First-principles data

At the r²SCAN level, intermetallic MgCu2 in P63/mmc, hexagonal shows a shortest Cu–Cu distance of 2.43 Å and a shortest Mg–Cu distance of 2.87 Å.

At the r²SCAN level, Cu2SiSeS2 in Imm2, orthorhombic shows a shortest Si–S distance of 2.11 Å, a shortest Cu–S distance of 2.27 Å and a shortest Si–Se distance of 2.38 Å.

According to r²SCAN, BaAl2Sb2O7 in R32, rhombohedral has a shortest Al–O distance of 1.72 Å, a shortest Sb–O distance of 1.96 Å and a shortest Ba–O distance of 2.79 Å.

At the r²SCAN level, the hafnium molybdenum carbide Hf3MoC4 in R-3m, rhombohedral shows a shortest Mo–C distance of 2.23 Å and a shortest Hf–C distance of 2.30 Å.

According to r²SCAN+rVV10, TlLaGeSe4 in Pbca, orthorhombic has a shortest Ge–Se distance of 2.34 Å, a shortest La–Se distance of 3.08 Å and a shortest Tl–Se distance of 3.24 Å.

According to r²SCAN, tetragonal scheelite BiVO4 in I41/a, tetragonal has a shortest V–O distance of 1.72 Å and a shortest Bi–O distance of 2.43 Å.

According to r²SCAN, the aluminum zirconium nitride AlZr4N3 in P63/mmc, hexagonal has a shortest Zr–N distance of 2.26 Å and a shortest Al–Zr distance of 2.98 Å.

At the r²SCAN level, Sc4SbS3 in P63/mmc shows a shortest Sc–S distance of 2.61 Å and a shortest Sc–Sb distance of 2.89 Å.

According to r²SCAN+rVV10, the niobium platinum selenide Nb2PtSe6 in C2/m, monoclinic has a shortest Pt–Se distance of 2.45 Å and a shortest Nb–Se distance of 2.61 Å.

At the r²SCAN level, Cr3CP in Cmcm, orthorhombic shows a shortest Cr–C distance of 1.91 Å and a shortest Cr–P distance of 2.38 Å.

At the r²SCAN level, the gallium aluminum phosphide Ga3AlP4 in P-43m, cubic shows a shortest Al–P distance of 2.36 Å and a shortest Ga–P distance of 2.36 Å.

According to r²SCAN, Ca5Si2N6 in C2/m, monoclinic has a shortest Si–N distance of 1.73 Å and a shortest Ca–N distance of 2.32 Å.

According to r²SCAN, intermetallic SrCa5Cd3 in P63/mcm, hexagonal has a shortest Ca–Cd distance of 3.21 Å, a shortest Ca–Ca distance of 3.57 Å and a shortest Sr–Sr distance of 3.57 Å.

At the r²SCAN+U level, CuNi2(PO4)2 in P21/c, monoclinic shows a shortest P–O distance of 1.52 Å, a shortest Cu–O distance of 1.94 Å and a shortest Ni–O distance of 2.02 Å.

According to r²SCAN+rVV10, Pb5Sb2S8 in P-3m1, trigonal has a shortest Sb–S distance of 2.69 Å and a shortest Pb–S distance of 2.94 Å.

At the r²SCAN level, YMn7O12 in Im-3 shows a shortest Mn–O distance of 1.93 Å and a shortest Y–O distance of 2.60 Å.